Computed values

Q: What does optB88-vdW//rev-vdW-DF2 give for dissociation of adsorbed N2H4 into 2 adsorbed NH2 on Rh(111) at a Cl precoverage of 6.0 nm⁻² (slab cell with a surface area of 1.01 nm²) (remark: the same calculation in rev-vdW-DF2 missed its lab check on clean surfaces' barriers; the barrier may be too low, as DFT didn't follow the whole path; any barrier to entering the layer is left out)?
A: The TS energy vs. gas-phase reactant is -1.06 eV.

Q: What does rev-vdW-DF2 give for H abstraction from HCOOH* to give COOH* and H* on Mo(110) bearing 1.7 PhEt per nm² (1.75 nm² cell, PhEt: ethylbenzene) (remark: this method missed its lab check on clean surfaces' barriers; the barrier may be too high, as the path starts above the reactants' lowest state; the search may have missed a lower arrangement of the layer; any barrier to entering the layer is left out)?
A: The TS energy vs. gas-phase reactant is -1.27 eV.

Task: estimate the optB88-vdW//rev-vdW-DF2 result for the reaction Ru(acac)3* → Ru(acac)2* + acac* on Ru(0001) precovered with 7.5 H per nm² (1.59 nm² cell, acac: acetylacetonate) (remark: the same calculation in rev-vdW-DF2 missed its lab check on clean surfaces' barriers; any barrier to entering the layer is left out; DFT didn't follow the whole path).
Answer: TS energy vs. gas-phase reactant -2.49 eV